Calculated properties

KCd$_{4}$As$_{3}$ in R-3m, selenium atom occupying an arsenic lattice site (8-fold site), 1 out of 12 | r2SCAN | DOS within ~0.4 eV of E$_{F}$ 0.116 states/eV per atom
Mg$_{2}$Au$_{9}$ in C2/m | HSE06 | DOS within ~0.4 eV of E$_{F}$ 0.217 states/eV per atom
TiTaC in P3m1, neutral titanium-on-tantalum antisite defect, 27-atom supercell | r²SCAN+rVV10 | DOS within ~0.4 eV of E$_{F}$ 0.710 states/eV per atom
MgPt$_{5}$P in P4/mmm | HSE06 | DOS within ~0.4 eV of E$_{F}$ 0.301 states/eV per atom
fluorite-type platinum dialuminide, palladium atom occupying an aluminum lattice site, 1 out of 16 | LDA | DOS within ~0.4 eV of E$_{F}$ 0.400 states/eV per atom
Sr$_{2}$BiF$_{2}$ in I4/mmm | AM05 | DOS within ~0.4 eV of E$_{F}$ 0.159 states/eV per atom
Ta$_{2}$Ge in Pnma | SOGGA11 | DOS within ~0.4 eV of E$_{F}$ 0.370 states/eV per atom
Al$_{2}$VO$_{5}$ in Cmcm | vdW-DF-cx | DOS within ~0.4 eV of E$_{F}$ 0.321 states/eV per atom | DOS spin polarization near E$_{F}$ 98.91 % | largest on-site spin moment 0.951 Bohr magnetons
Sc$_{2}$WRh$_{9}$ in P4/mmm | r²SCAN+SOC | DOS within ~0.4 eV of E$_{F}$ 0.819 states/eV per atom
Sc$_{2}$In$_{3}$ in P4/m | r²SCAN+SOC | DOS within ~0.4 eV of E$_{F}$ 0.645 states/eV per atom
Hf$_{5}$Ga$_{3}$ in P6$_{3}$/mcm, neutral interstitial gallium, 32-atom supercell | PBEsol | DOS within ~0.4 eV of E$_{F}$ 0.785 states/eV per atom
Sc$_{5}$In$_{2}$Al in Fmmm, zinc atom occupying an aluminum lattice site, 1 out of 4 | HSE06 | DOS within ~0.4 eV of E$_{F}$ 0.727 states/eV per atom
Y$_{3}$Mn$_{2}$Ge$_{7}$ in P2/m | HISS | DOS within ~0.4 eV of E$_{F}$ 0.409 states/eV per atom
CaCuSn in P31m, neutral interstitial calcium, 27-atom supercell | r2SCAN | DOS within ~0.4 eV of E$_{F}$ 0.416 states/eV per atom
Sc$_{3}$ZrO in Pm-3m, neutral interstitial scandium, 35-atom supercell | PBEsol | DOS within ~0.4 eV of E$_{F}$ 1.056 states/eV per atom
BaAgBi in P-6m2, neutral Ag vacancy, 24-atom cell | r²SCAN+SOC | DOS within ~0.4 eV of E$_{F}$ 0.293 states/eV per atom
Ni$_{3}$AlZn$_{2}$Ga in C2/m | r2SCAN | DOS within ~0.4 eV of E$_{F}$ 0.461 states/eV per atom | mixing enthalpy with respect to R-3m Ni$_{3}$Zn$_{3}$Ga and R-3m Ni$_{3}$Al$_{3}$Ga 8.814 meV/atom
Ti$_{5}$Ge$_{3}$ in P6$_{3}$/mcm, platinum atom occupying a germanium lattice site, 1 out of 12 | HSE06 | DOS within ~0.4 eV of E$_{F}$ 0.462 states/eV per atom
BaCoGa$_{4}$ in Pmma, neutral gallium vacancy (7-fold site), 24-atom supercell | optPBE-vdW | DOS within ~0.4 eV of E$_{F}$ 0.568 states/eV per atom
Zr$_{5}$C$_{4}$N in C2/m, neutral zirconium vacancy (site 1 of 3), 30-atom supercell | HSE06 | DOS within ~0.4 eV of E$_{F}$ 0.251 states/eV per atom
NbVMo$_{6}$ in Amm2, hafnium atom occupying a niobium lattice site, 1 out of 4 | r²SCAN+SOC | DOS within ~0.4 eV of E$_{F}$ 0.515 states/eV per atom
Zr4SiC2 in P21/m, neutral Zr vacancy (4-fold site), 28-atom cell | PBEsol | DOS within ~0.4 eV of E$_{F}$ 0.527 states/eV per atom
Nb$_{2}$Co$_{3}$Al in P6$_{3}$/mmc | HSEsol | DOS within ~0.4 eV of E$_{F}$ 0.844 states/eV per atom
hcp ruthenium, substitutional magnesium impurity, 1 out of 36 | PBEsol | DOS within ~0.4 eV of E$_{F}$ 0.824 states/eV per atom